Q: What does PBEsol+SOC give for the (110) surface of TiTa2 (I4/mmm) (9.3 Å film)?
A: The D(E) averaged from about 0.2 eV below to about 0.2 eV above E<sub>F</sub> is 1.485 states/eV per atom.

Q: What does vdW-DF2 give for a substitutional carbon impurity at the phosphorus site in rhombohedral Sc<sub>8</sub>P<sub>3</sub>S<sub>4</sub>O (No. 166) (site fraction 1/6)?
A: The D(E) averaged from about 0.4 eV below to about 0.4 eV above E<sub>F</sub> is 0.411 states/eV per atom.

Task: estimate the r2SCAN result for a substitutional selenium impurity at the ruthenium site in tetragonal Ca<sub>2</sub>Ru<sub>2</sub>O<sub>7</sub> (No. 141) (site fraction 1/8).
Answer: unit-cell edge length a 7.167 Å, length of lattice vector c 10.15 Å, average of the 6 shortest interatomic distances from the doping site 1.838 Å and relative change in volume per atom -0.677 %

Task: estimate the r2SCAN result for a substitutional antimony impurity at the tantalum site in tetragonal TaWN (No. 129) (site fraction 1/8) (remark: doubtful).
Answer: energy of substitution 5.5 eV

Task: estimate the PBEsol result for Sb substituting for Fe in BaLa2FeS5 (I4/mcm) (1 in 4) (remark: doubtful: it relaxed to a cell whose proportions differ from the given one's by over 8%).
Answer: energy of substitution 2.2 eV

Task: estimate the PBEsol result for phosphorus incorporated on the ruthenium sublattice (PRu) in Ba2LaRuO6 (P-1) (substitution level 1/4) (remark: not the ground state).
Answer: energy of substitution -3.5 eV

Q: What does PBEsol give for the neutral sulfur vacancy (next to 3 Mg and 1 Zn) in rhombohedral MgCd<sub>2</sub>ZnS<sub>4</sub> (No. 160) (32-atom supercell, elemental reference states)?
A: The E<sub>f</sub> is 3.9 eV.

Q: What does r2SCAN give for monoclinic CsThS<sub>2</sub>F (No. 11)?
A: The heat of formation is -2.6 eV/atom.

Q: What does HSE12s give for the neutral oxygen vacancy in trigonal Ti<sub>6</sub>NO (No. 163) (calculated in a cell of 64 atoms)?
A: The D(E) averaged from about 0.4 eV below to about 0.4 eV above E<sub>F</sub> is 0.392 states/eV per atom.

Task: estimate the WC result for the (110) surface of LaYS3 (P21/m) (10.6 Å film) (remark: doubtful: it includes the strain energy of another functional's geometry).
Answer: γ<sub>surf</sub> 0.8 J m-2

Q: What does r2SCAN+rVV10 give for the neutral lead vacancy in rhombohedral PdPbF<sub>6</sub> (No. 166) (32-atom supercell, elemental reference states)?
A: The E<sub>f</sub> is 8.7 eV.

Task: estimate the r2SCAN result for the (11-20) surface of Sr3Bi2 (P-3m1) (8.4 Å film).
Answer: CBM depth below vacuum 3.0 eV

Q: What does HSEsol give for hexagonal MgTa<sub>3</sub>B<sub>8</sub> (No. 191)?
A: The D(E) averaged from about 0.4 eV below to about 0.4 eV above E<sub>F</sub> is 0.193 states/eV per atom.

Task: estimate the evGW0@r2SCAN result for monoclinic CoSI (No. 12).
Answer: theoretical electronic band gap 1.3 eV

Q: What does HSE06 give for a (110)-oriented tetragonal Hf<sub>5</sub>Ru<sub>4</sub>Zn surface (No. 123) (slab thickness = 9.1 Å)?
A: The theoretical electronic band gap is 0.0 eV.

Task: estimate the PBEsol result for rhombohedral Cs<sub>3</sub>K<sub>3</sub>Te<sub>2</sub>SSe<sub>3</sub> (No. 146).
Answer: bulk modulus B<sub>0</sub> 14 GPa

Task: estimate the HSE12s result for covellite CuS (No. 194).
Answer: D(E) averaged from about 0.4 eV below to about 0.4 eV above E<sub>F</sub> 0.245 states/eV per atom

Q: What does HSE06+D3(BJ) give for a sheet of SbBO3 (P-1) (2 layers)?
A: The CBM depth below vacuum is 2.2 eV.

Q: What does PET-OMat-S (machine-learned potential) give for monoclinic InGa<sub>3</sub>As<sub>2</sub>Sb<sub>2</sub> (No. 8)?
A: The arithmetic mean of the Voigt and Reuss shear moduli is 28.57 GPa, the Young's modulus (Voigt–Reuss–Hill average) is 71.50 GPa, the ν<sub>H</sub> is 0.251 and the hardness (Vickers, empirical estimate) is 4.314 GPa.

Q: What does r2SCAN give for CoNi13Ge2 (P-6m2)?
A: The unit-cell edge length a is 4.956 Å and the length of lattice vector c is 8.145 Å.

Q: What does BLYP give for the (001) surface of Pb4Se3Te (P21/m) (10.1 Å film)?
A: The CBM depth below vacuum is 3.4 eV.

Task: estimate the PBEsol result for trigonal Ba<sub>3</sub>FeSb<sub>2</sub>O<sub>6</sub> (No. 164) (remark: not the ground state).
Answer: net magnetic moment μ 0.3 μB per atom

Q: What does AM05 give for a (100)-oriented monoclinic FeCo<sub>4</sub>Ni<sub>8</sub> surface (No. 12) (slab thickness = 3.9 Å)?
A: The D(E) averaged from about 0.2 eV below to about 0.2 eV above E<sub>F</sub> is 1.548 states/eV per atom, the spin polarization near E<sub>F</sub> is -78.65 % and the largest local magnetic moment (spin contribution) is 2.606 Bohr magnetons.

Q: What does HSE06 give for a (11-20)-oriented trigonal Ru<sub>3</sub>RhPt<sub>2</sub> surface (No. 156) (slab thickness = 6.8 Å)?
A: The theoretical electronic band gap is 0.0 eV.

Q: What does r2SCAN give for monoclinic In<sub>3</sub>Ga<sub>2</sub>AsSb<sub>4</sub> (No. 5)?
A: The unit-cell edge length a is 6.293 Å, the unit-cell edge length b is 31.59 Å and the length of lattice vector c is 4.446 Å.

Task: estimate the HSE06 result for orthorhombic Fe<sub>3</sub>Co<sub>2</sub>Pt<sub>4</sub>Ni (No. 25) (remark: doubtful: it includes the strain energy of another functional's geometry).
Answer: heat of formation -0.4 eV/atom

Task: estimate the r2SCAN+D3(BJ) result for a sheet of Zr2TiSe3Te3 (Cm) (1 layer).
Answer: cleaving energy 0.4 J m-2

Q: What does r2SCAN give for tetragonal TiMoVO<sub>6</sub> (No. 102)?
A: The D(E) averaged from about 0.4 eV below to about 0.4 eV above E<sub>F</sub> is 0.395 states/eV per atom.

Q: What does r2SCAN give for the (100) surface of Rb2MnHgCl6 (Fm-3m) (10.8 Å film) (remark: not the ground state)?
A: The net magnetic moment μ is 0.5 μB per atom.

Task: estimate the GW (G0W0 from r2SCAN) result for ilmenite-type ZnGeO3 (R-3).
Answer: theoretical largest gap near E<sub>F</sub> 4.588 eV and theoretical electronic gap between occupied and empty levels 4.588 eV

Q: What does vdW-DF2 give for Ti substituting for Ta (site 2 of 7) in Ta15Nb (Cmmm) (1 in 45) (remark: doubtful: it includes the strain energy of another functional's geometry)?
A: The energy of substitution is 0.1 eV.

Task: estimate the PBEsol result for a (010)-oriented monoclinic Y<sub>6</sub>BiSe<sub>5</sub> surface (No. 12) (slab thickness = 12.3 Å).
Answer: γ<sub>surf</sub> 1.0 J m-2